* Pb$_{3}$CdS$_{4}$ (R$\bar{3}$m, No. 166), (11$\bar{2}$0) face, 4.2 Å film: GGA-PBE average nearest-neighbor distance 2.661 Å, distance between the top and bottom atomic planes of the slab 2.186 Å, shortest interatomic distance 2.602 Å
* InGaAlAs$_{3}$ (P3m1, No. 156), (11$\bar{2}$0) face, 4.2 Å film: GGA-PBE average nearest-neighbor distance 2.467 Å, distance between the top and bottom atomic planes of the slab 2.864 Å, shortest interatomic distance 2.424 Å